DFT results

| Compound | Functional | Hirshfeld charge at the Nb center of the product [e] | Hirshfeld charge at the Si center of the product [e] |
|---|---|---|---|
| gas-phase insertion NbH3Cp2 + SiH2 → NbH2(SiH3)Cp2 | ωB97X-D3(BJ) | 0.39 | 0.08 |